dissociation of adsorbed CH$_{3}$C(CH$_{2}$)CH$_{3}$ into adsorbed CH$_{3}$C(CH$_{2}$)CH$_{2}$ and H on the Al/Ru-terminated RuAl(110) surface by r2SCAN+rVV10//rev-vdW-DF2 (remark: not checked against measurements; the slab's lower magnetic state isn't used) -> reaction energy for separately adsorbed reactants and products -0.61 eV
SnO$_{2}$ (amorphous), reaction Sn-O + HBr → Sn-Br + H-O of one molecule with one Sn-O bond, one scissile bond of 2.04 Å selected for a low-lying transition state, with 6 O around the target Sn and 3 Sn around the leaving O, whose other bonds are at 100° and 121° to it by rev-vdW-DF2 on r2SCAN+rVV10 geometries (remark: the same calculation in r2SCAN+rVV10 missed its lab check on reaction energies; a learned potential made the glass; other bonds change too; the search is unsure in glasses with a metal; the molecule splits at another bond first; the attacked bond doesn't fully break) -> overall reaction energy from the free gas molecule and guest-free glass to the product (negative if downhill) 0.58 eV
the reaction CCO* → C2* + O* on Rh(211) precovered with 3.7 CHC per nm², 1.07 nm² cell by rev-vdW-DF2 (remark: not checked against measurements) -> reaction energy for separately adsorbed reactants and products 1.15 eV
reaction Ti(CH3CH(CH3)O)3(CH3C(CH3)O)* → Ti(CH3CH(CH3)O)3* + CH3C(CH3)O* on Si/Ti-terminated Ti5Si3(0001) by r2SCAN+rVV10//rev-vdW-DF2 (remark: this method puts whole depositions too far uphill; run without spin, with rev-vdW-DF2's change with spin added; the program warned about an electronic state) -> reaction energy for separately adsorbed reactants and products -1.64 eV
the reaction AlH2(hfac)* → AlH2* + hfac* on Al/Cu-terminated θ-CuAl2(101), hfac: hexafluoroacetylacetonate by optB88-vdW//rev-vdW-DF2 (remark: this method puts whole depositions too far uphill; the surface itself rearranges) -> reaction energy for separately adsorbed reactants and products 0.75 eV
dissociation of adsorbed HCHO into adsorbed CH$_{2}$ and O on CH$_{2}$CHCH$_{2}$-precovered Ir(111) (2.9 CH$_{2}$CHCH$_{2}$ per nm²), surface cell area 1.03 nm² by rev-vdW-DF2 (remark: not checked against measurements) -> reaction energy for separately adsorbed reactants and products -0.24 eV
clean TiO$_{2}$-terminated (001) surface of tetragonal SrTiO$_{3}$, etch step *OH + *OH → *O + H2O(g) (H2O forming from OH and a neighbouring OH; once the site has reacted with 2 HCl), 1.21 nm² surface cell by r2SCAN+rVV10 (remark: not checked against measurements; the initial surface may have a lower form) -> net reaction energy after product desorption 2.08 eV, ΔE to the adsorbed final state, prior to desorption 0.74 eV
otherwise clean GaSb(110) surface, reaction SiH3* → SiH2* + H* (decomposition of an adsorbed fragment; the group's H moves to a surface Ga atom that is two bonds from its site, and its Si atom bonds to a surface Sb atom that is bonded to its site) at two bonded surface atoms (Ga-SiH3 and Sb-H), 1.58 nm² surface cell by rev-vdW-DF2//r2SCAN+rVV10 (remark: not checked against measurements) -> ΔE$_{rxn}$ 0.76 eV, ΔE$_{r}$ (product at best site found) 0.70 eV
elementary step SiI$_{3}$OCH$_{3}$* → SiI$_{2}$OCH$_{3}$* + I* on the Si-terminated (210) surface of HfSi (cell with b < c < a) by RPBE//rev-vdW-DF2 (remark: not checked against measurements; an adsorbate has partly split) -> reaction energy for separately adsorbed reactants and products -0.83 eV
uncovered Co(0001) surface, reaction Mo(CO)6 → Mo(CO)5* + CO* (dissociative adsorption), 0.84 nm² surface cell by RPBE//r2SCAN+rVV10 (remark: not checked against measurements; the product has a lower form) -> reaction energy relative to the separated reactants -0.32 eV
surface-fluorinated α-Al$_{2}$O$_{3}$(0001), 15.3 F nm⁻², ligand transfer F* + AlCl(CH3)2 → CH3* + AlFCl(CH3), which hands CH3 to a top Al atom (originally bonded to 3 O and 3 F; already with 1 CH3 in place of as many F), 1.37 nm² surface cell by ωB97M-V//r2SCAN+rVV10 (remark: not checked against measurements; a surface atom is also pulled from its site; other bonds change too) -> reaction energy from the separated reactants to the adsorbed products, before desorption 0.37 eV
elementary step Al(CH$_{3}$O)I* → AlI* + CH$_{3}$O* on the Al-terminated D0₂₃-ZrAl$_{3}$(110) slab by optB88-vdW//rev-vdW-DF2 (remark: this method puts whole depositions too far uphill) -> reaction energy for separately adsorbed reactants and products 0.33 eV
reaction Sc(Me-amd)2* → Sc(CH3NC(CH3)NCH2)(Me-amd)* + H* on Sc/Si-terminated ScSi(010) (axes c < a < b), Me-amd: N,N'-dimethylacetamidinate by RPBE//rev-vdW-DF2 (remark: this method puts whole depositions too far uphill) -> reaction energy for separately adsorbed reactants and products 0.06 eV
otherwise clean Si(111)-2×2 with adatoms, reaction I* + H* → HI(g) (recombinative desorption) at an adatom and the nearest rest atom (Si-I and Si-H), 1.54 nm² cell by r2SCAN+rVV10 (remark: not checked against measurements) -> reaction energy including product desorption 2.73 eV
GaN(10-10), with one NH2 on each top Ga and one H on each top N, etch step *Ga + *NH + HF(g) + HF(g) → *Ga-F + *NH-H + HF(g) (HF splitting its H-F bond over Ga and NH, with a second HF as the proton's relay), 0.99 nm² cell by RPBE//r2SCAN+rVV10 (remark: not checked against measurements; other bonds change too) -> reaction energy from separated reactants to separated products 0.20 eV
Pt(CH$_{3}$)F$_{5}$ + H → PtF$_{5}$ + CH$_{4}$ reaction with all species adsorbed on Pt(111) by RPBE//rev-vdW-DF2 (remark: this method puts whole depositions too far uphill) -> reaction energy for separately adsorbed reactants and products 0.21 eV
Langmuir–Hinshelwood step H$_{2}$O$_{2}$* + O* → OOH* + OH* on the (110) surface of Mo precovered with 10.7 O per nm², surface cell area 1.12 nm² by RPBE//rev-vdW-DF2 (remark: not checked against measurements; an adsorbed state may be short-lived; a bond is so stretched that an adsorbate may be little more than its pieces; a pose with a barely broken bond is lower; includes a transfer of charge that depends on the cell, and is probably overstated; the layer has a lower arrangement that the search missed) -> reaction energy for separately adsorbed reactants and products -0.48 eV
reaction Al(acac)Cl* → AlCl* + acac* on Al/Cu-terminated η2-CuAl(001) (axes b < c < a), acac: acetylacetonate by r2SCAN+rVV10//rev-vdW-DF2 (remark: this method puts whole depositions too far uphill) -> reaction energy for separately adsorbed reactants and products 1.38 eV
Zn$_{2}$SiO$_{4}$ (amorphous), reaction Si-O + CH3OH → Si-OCH3 + H-O of one molecule with one Si-O bond, mean from a sample of 3 typical bonds by r2SCAN on r2SCAN+rVV10 geometries (remark: the same calculation in r2SCAN+rVV10 missed its lab check on reaction energies; a learned potential made the glass; the search is unsure in glasses with a metal; at some sites the attacked bond doesn't fully break; at some sites it includes a lasting rearrangement of the glass) -> overall reaction energy from the free gas molecule and guest-free glass to the product (negative if downhill) 2.40 eV
Ni(CH$_{3}$)Cl* → NiCl* + CH$_{3}$* on Al-terminated Ni$_{2}$Al$_{3}$(10$\bar{1}$1) by rev-vdW-DF2 (remark: this method puts whole depositions too far uphill) -> reaction energy for separately adsorbed reactants and products -0.35 eV
bare TiN(100), reaction AlMe2* → AlMe* + Me* (further dissociation; following AlMe3 → AlMe2* + Me*; the grafted Al is bonded to one N of the surface), 1.16 nm² cell by r2SCAN+rVV10 (remark: not checked against measurements; its electronic state is in doubt) -> ΔE$_{rxn}$ 0.88 eV
MgSiO$_{3}$ (amorphous), reaction Mg-O + NH3 → Mg-NH2 + H-O of one molecule with one Mg-O bond, attack at Mg in 4-fold O coordination, breaking a typical 1.96 Å bond to O, which has 1 Si and 3 Mg nearest neighbors and bond angles of 90°, 95° and 156° with that bond by r2SCAN+rVV10 (remark: this method missed its lab check on reaction energies; a learned potential made the glass; other bonds change too; the search is unsure in glasses with a metal; the attacked bond doesn't fully break) -> overall reaction energy from the free gas molecule and guest-free glass to the product (negative if downhill) 1.32 eV
reaction H2* + Cl* → HCl* + H* on Si-terminated PtSi(011) (axes b < a < c) precovered with 6.3 Cl per nm², surface cell area 1.58 nm² by optB88-vdW//rev-vdW-DF2 (remark: not checked against measurements; the layer rearranges into a higher form than its reference, and a lower one may exist; the surface itself rearranges) -> reaction energy for separately adsorbed reactants and products 0.14 eV
reaction Al(N(CH3)2)2(Me-amd)* → Al(N(CH3)2)2* + Me-amd* on Al-terminated NiAl(100), Me-amd: N,N'-dimethylacetamidinate by r2SCAN+rVV10//rev-vdW-DF2 (remark: this method puts whole depositions too far uphill) -> reaction energy for separately adsorbed reactants and products -0.17 eV
Ge(110), with one F on each top Ge atom, etch step H(g) → H (on the site's own Ge), with the surface's Ge-Ge parted (the first reaction of H• near the Ge-Ge back bond of (*Ge)(*GeF)GeF2; once the site has reacted with 1 F2), 1.36 nm² cell by HSE06-D3(BJ)//r2SCAN+rVV10 (remark: not checked against measurements) -> reaction energy from the separated reactants to the product -1.44 eV
NiCl$_{2}$* → NiCl* + Cl* on Ni/Si-terminated NiSi(111) with 3.5 preadsorbed N(CH$_{3}$)$_{2}$ per nm², surface cell area 1.16 nm² by rev-vdW-DF2 (remark: this method puts whole depositions too far uphill; the layer rearranges into a higher form than its reference, and a lower one may exist; it may split as it lands) -> reaction energy for separately adsorbed reactants and products -0.80 eV
β-Si$_{3}$N$_{4}$(0001) with NH$_{2}$ and NH coverages of 6.0 and 6.0 nm⁻², etch step (*N)2(*NH)Zr(NH2) + HF(g) + H2O(g) → (*N)2(*NH)ZrF + H2O(g) + NH3(g) (HF replacing NH2, with H2O as the proton's relay; Zr in place of the reacting Si atom; the site also has a dative bond to *NH), 1.50 nm² surface cell by HSE06-D3(BJ)//r2SCAN+rVV10 with a ωB97M-V cluster correction (remark: not checked against measurements) -> reaction energy from separated reactants to separated products -1.37 eV, reaction energy from separated reactants to adsorbed products -2.30 eV, energy change on desorption of both gaseous product molecules 0.92 eV
a-SiOC (9 at.% C, H-free, Si$_{42}$C$_{10}$O$_{64}$ supercell), reaction Si-C + CH3OH → Si-OCH3 + H-C of one molecule with one Si-C bond, mean from a sample of 3 typical bonds by rev-vdW-DF2 on r2SCAN+rVV10 geometries (remark: the same calculation in r2SCAN+rVV10 missed its lab check on reaction energies; the glass is a bond-switching model) -> overall reaction energy from the free gas molecule and guest-free glass to the product (negative if downhill) 0.90 eV
bimolecular surface reaction of Al(CH$_{3}$)$_{3}$Cl and WO$_{2}$Cl adsorbates to Al(CH$_{3}$)$_{2}$Cl and WO$_{2}$(CH$_{3}$)Cl adsorbates on the (110) face of tungsten by r2SCAN+rVV10//rev-vdW-DF2 (remark: this method puts whole depositions too far uphill; a bond is so stretched that an adsorbate may be little more than its pieces) -> reaction energy for separately adsorbed reactants and products 0.33 eV
amorphous InGaZnO4 with 6.9 OH per nm², reaction O-H* + O-TiCl3* → (O)2TiCl2* + HCl (later ligand exchange; following O-H* + TiCl4 → O-TiCl3* + HCl; the grafted Ti is bonded to one O and one OH of the surface), 1.16 nm² cell by rev-vdW-DF2//r2SCAN+rVV10 (remark: not checked against measurements; one patch of a glass that a learned potential made) -> ΔE$_{rxn}$ (to separated products) 0.69 eV, reaction energy excluding product desorption 0.32 eV, energy change on desorption of the product molecule (adsorbed → gas) 0.37 eV
otherwise clean Ge(001)-2×1, reaction H* + Br* → HBr(g) (recombinative desorption) at the two atoms of one dimer (Ge-H and Sn-Br), 2.56 nm² cell by rev-vdW-DF2//r2SCAN+rVV10 (remark: not checked against measurements; other bonds change too) -> reaction energy including product desorption 1.60 eV
diamond(100)-(2×1), with one H on each dimer atom, etch step (*C)2(*CH)CH + H2O2(g) → (*C)2CH(OH) + *CH(OH) (H2O2 breaking the C-C dimer bond), 1.01 nm² cell by RPBE//r2SCAN+rVV10 (remark: not checked against measurements) -> reaction energy from the separated reactants to the product 0.96 eV, reaction energy from the separated reactants to the product, at the best site found 0.63 eV